Simulation summary

SevenNet-0 (machine-learned potential) gives orthorhombic Ba2SrLaRuZnO8 in Amm2 (remark: doubtful: the cell and its end members may not have kept one structure) an energy relative to the composition-weighted average of Sr3LaRuZnO8 and Ba3LaRuZnO8 in their Amm2 forms of 17.24 meV per atom.